Computed values

evGW0@r2SCAN run on half-Heusler TiPtGe (F-43m), at 6 GPa finished: computed E_gap = 1.42 eV